## α-cristobalite SiO$_{2}$(101) with 4.9 Q3 silanols (single Si-OH) per nm², reaction O-SiHMe(OEt)* + O3 → O-SiH(OEt)(OOOMe)* (oxidant's insertion; following O-H* + SiHMe(OEt)2 → O-SiHMe(OEt)* + EtOH; the grafted Si is bonded to one O of the surface), 1.63 nm² cell
rev-vdW-DF2//r2SCAN+rVV10 results
remark: not checked against measurements; a lower path may exist; one determinant describes ozone poorly
E$_{a}$ (relative to the adsorbed state): 0.81 eV
apparent activation energy (TS relative to the separated reactants): 0.59 eV
activation energy of the reverse reaction: 3.21 eV
overall activation energy, largest rise from any state to a later one: 0.81 eV